Calculated properties

Task: estimate the rev-vdW-DF2 result for solid Zr(C11H23N2)(C5Me5)(Me)2 (C11H23N2 has SMILES CCN=C([N-]C(C)(C)C)C(C)(C)C) (molecular crystal, space group P21/c, 4 formula units per primitive cell, an ordered model of a disordered crystal).
Answer: density ρ 1.236 g/cm^3 and lattice constant along the unique axis 9.963 Å

Q: What does PBEsol give for randomly distributed substitutional Cl on N sites in trigonal Ta2N (tantalum heminitride) (P-3m1) (c = 6.1/100 per lattice site, or 18% relative to N sites only) (remark: many defects may have changed form on relaxing; not fully relaxed)?
A: The calculated density is 15.1 g/cm^3 and the volumetric strain with respect to the ideal crystal with an equal number of sites (error bar of at least 0.5 percentage points) is 5.2 %.

Q: What does rev-vdW-DF2 give for solid Sn(Me)Cl3 (molecular crystal, space group Pna21)?
A: The density ρ is 2.590 g/cm^3, the smallest lattice constant is 6.345 Å, the length of the second-longest crystallographic axis is 9.260 Å, the longest lattice parameter is 10.480 Å and the lowest optical phonon frequency ω_opt(Γ) is 29 1/cm.

Task: estimate the r2SCAN+rVV10 result for Hf0.5Zr0.5O2:Sn (Pca2₁, Sn on 6.25% of cation sites) ((001) film, 0% epitaxial strain, one Hf15Zr15Sn2O64 SQS supercell).
Answer: theoretical density 8.218 g/cm^3 and effective polar phonon frequency 307 1/cm

Q: What does r2SCAN+rVV10 give for monoclinic (P21/c) HfO2 with Sn on 18.8% of the cation sites (stress-free, one quasi-random Hf26Sn6O64 cell)?
A: The theoretical density is 9.604 g/cm^3 and the effective polar phonon frequency is 331 1/cm.

Q: What does r2SCAN+rVV10 give for HfO2:Mg (3.12 cat%) in the monoclinic P21/c phase with compensating V_O on 1.56% of sites (coherent with the (111) plane of the polar phase at +1% biaxial strain, in its own most stable orientation, one SQS supercell (Hf31MgO63))?
A: The theoretical density is 10.411 g/cm^3 and the effective polar phonon frequency is 341 1/cm.

Task: estimate the r2SCAN+rVV10 result for Pca2₁ ZrO2 with Lu on 12.5% and Nb on 12.5% of the cation sites (stress-free, Zr24Lu4Nb4O64 SQS supercell, one configuration).
Answer: theoretical density 6.559 g/cm^3 and effective polar phonon frequency 296 1/cm

Task: estimate the r2SCAN+rVV10 result for Be-doped wurtzite ZnO with Be on 8.33% of cation sites (stress-free, Zn44Be4O48 SQS supercell, one configuration).
Answer: theoretical density 5.683 g/cm^3, effective polar phonon frequency for E ⊥ c 422 1/cm and c-axis effective polar phonon wavenumber 401 1/cm

Task: estimate the rev-vdW-DF2 result for solid Ru(C12H13)(C5Me5) (C12H13 has SMILES CC1(C)C=CC=C2C=CC=C[C-]21) (molecular crystal, space group P21/c, 4 formula units per primitive cell).
Answer: density ρ 1.459 g/cm^3 and lattice constant along the unique axis 8.475 Å

Q: What does r2SCAN+rVV10 give for Ca-doped wurtzite ZnO with Ca on 8.33% of cation sites ((0001) film, +2% epitaxial strain, one Zn44Ca4O48 SQS supercell)?
A: The theoretical density is 5.381 g/cm^3, the effective polar phonon frequency for E ⊥ c is 389 1/cm and the c-axis effective polar phonon wavenumber is 340 1/cm.

Q: What does PBEsol give for amorphous solid ScSi (melted and then quenched) (remark: a learned potential made the glass)?
A: The mass density ρ is 3.31 g/cm^3 and the volume change from the Cmcm crystal with as many atoms (uncertain by 0.5 points or more) is 3.7 %.

Q: What does PBEsol give for amorphous solid Cu50Si50 (melted and then quenched) (remark: a learned potential made the glass)?
A: The mass density ρ is 5.47 g/cm^3.

Task: estimate the r2SCAN+rVV10 result for tetragonal P42/nmc Hf0.5Zr0.5O2 with Ti substituting 6.25% of the cations (coherent with the (111) plane of the polar phase at -1% biaxial strain, in its own most stable orientation, one SQS supercell (Hf15Zr15Ti2O64)) (remark: the tetragonal cell is distorted, and is tetragonal only on average).
Answer: theoretical density 7.997 g/cm^3 and effective polar phonon frequency 232 1/cm

Q: What does r2SCAN+rVV10 give for tetragonal (P42/nmc) ZrO2 with Gd on 6.25% of the cation sites, Ti on 3.12% of the cation sites and compensating vacancies on 1.56% of the O sites (stress-free, one quasi-random Zr29Gd2TiO63 cell)?
A: The theoretical density is 6.178 g/cm^3 and the effective polar phonon frequency is 237 1/cm.

Task: estimate the PBEsol on rescaled r2SCAN cells result for Ti37Al27C36, amorphous phase (spin polarization not included) (remark: not checked against measurements; a learned potential made the glass).
Answer: mass density, ρ 3.96 g/cm^3

Task: estimate the r2SCAN+rVV10 result for polar orthorhombic (Pca21) Hf0.5Zr0.5O2 with Al on 6.25% of the cation sites, Ge on 3.12% of the cation sites and compensating vacancies on 1.56% of the O sites (stress-free, one quasi-random Zr15Hf14Al2GeO63 cell).
Answer: theoretical density 7.835 g/cm^3 and effective polar phonon frequency 274 1/cm

Task: estimate the r2SCAN+rVV10 result for ZrO2 (polar orthorhombic Pca2₁) doped with Mg on 3.12% of the cation sublattice and charge-balanced by vacancies on 1.56% of O sites ((001) film, 0% epitaxial strain, one Zr31MgO63 SQS supercell).
Answer: theoretical density 5.911 g/cm^3 and effective polar phonon frequency 303 1/cm

Task: estimate the PBEsol result for randomly distributed C interstitials in cubic NiAl (nickel monoaluminide) (Pm-3m) (defect-to-lattice-site ratio 2.8:100, initialized at the site selected by a machine-learned force field) (remark: the interstitials may not be on their most stable site; many interstitials left their starting site).
Answer: calculated density 5.97 g/cm^3 and volumetric strain with respect to the ideal crystal with an equal number of sites (error bar of at least 0.5 percentage points) 2.8 %

Q: What does r2SCAN+rVV10 give for monoclinic (P21/c) HfO2 with Lu on 6.25% of the cation sites and compensating vacancies on 1.56% of the O sites (clamped to the polar phase's (001) plane at 0% biaxial strain, in its own lowest orientation, one quasi-random Hf30Lu2O63 cell)?
A: The theoretical density is 10.169 g/cm^3 and the effective polar phonon frequency is 345 1/cm.

Q: What does r2SCAN+rVV10 give for tetragonal (P42/nmc) ZrO2 with Sr on 3.12% of the cation sites and compensating vacancies on 1.56% of the O sites (clamped to the polar phase's (111) plane at +2% biaxial strain, in its own lowest orientation, one quasi-random Zr31SrO63 cell) (remark: the tetragonal cell is distorted, and is tetragonal only on average)?
A: The theoretical density is 5.917 g/cm^3 and the effective polar phonon frequency is 262 1/cm.

Task: estimate the r2SCAN+rVV10 result for Si-doped monoclinic Hf0.5Zr0.5O2 (P21/c) with 6.25% of cation sites substituted (coherent with the (001) plane of the polar phase at +2% biaxial strain, in its own most stable orientation, one SQS supercell (Hf15Zr15Si2O64)).
Answer: theoretical density 7.640 g/cm^3 and effective polar phonon frequency 348 1/cm

Q: What does PBEsol give for randomly distributed H interstitials in cubic Al3Sc (scandium trialuminide) (Pm-3m) (defect-to-lattice-site ratio 2.9:100, initialized at the site selected by a machine-learned force field) (remark: the interstitials may not be on their most stable site)?
A: The calculated density is 3.08 g/cm^3 and the volumetric strain with respect to the ideal crystal with an equal number of sites (error bar of at least 0.5 percentage points) is 0.3 %.

Task: estimate the r2SCAN+rVV10 result for Zn/Si co-substituted wurtzite AlN with cation-site fractions of 25% Zn and 25% Si (stress-free, Al24Zn12Si12N48 SQS supercell, one configuration).
Answer: theoretical density 4.068 g/cm^3, effective polar phonon frequency for E ⊥ c 621 1/cm and c-axis effective polar phonon wavenumber 596 1/cm

Q: What does PBEsol give for randomly placed interstitial N atoms in Ir (Fm-3m) (12.0 per 100 lattice sites)?
A: The calculated density is 21.1 g/cm^3 and the volumetric strain with respect to the ideal crystal with an equal number of sites (error bar of at least 0.5 percentage points) is 8.5 %.